* glassy InGaZnO$_4$, O atom (bonded to 2 Ga and 1 Zn; 3.37 Å from the defect) at an O vacancy (charge +2; the missing O was bonded to 2 In and 1 Zn; nearest metals In at 2.0 Å, In at 2.1 Å, Zn at 2.8 Å, Zn at 3.5 Å and Ga at 3.6 Å): r2SCAN (remark: not checked against measurements; a learned potential made the glass; includes a lasting rearrangement of the glass; without the cell's charged background, about 0.2 eV higher per unit of positive charge; with the core hole its sign may differ) initial-state O 1s binding-energy shift (relative to its element's mean in the defect-free film) 0.46 eV, initial-state O 1s binding-energy shift (relative to the same atom without the defect) -0.16 eV